Simulation summary

TaKO3 (#221) (starting from the P4mm structure) was studied in WC, where its calculated VBM–CBM gap equals 2.1 eV. Experimentally, TaKO3 (Pm-3m) has a band gap of 3.57 eV (cubic perovskite, electroreflectance). Within DFT (LDA), In6PSb5 (#47) is found to have a density of states N(E) averaged over approximately EF ± 0.4 eV of 0.534 states/eV per atom. Al7Ni2Nb2Ta (#8) (external pressure of 4 GPa) was studied in rMS-RPBEl, where its density of states N(E) averaged over approximately EF ± 0.4 eV equals 0.580 states/eV per atom. Within DFT-r2SCAN, Au4Y4SiGe3 (#8) is found to have a shortest Si nearest-neighbour distance of 2.518 angstrom and a longest Si bond length in the first coordination shell of 2.524 angstrom.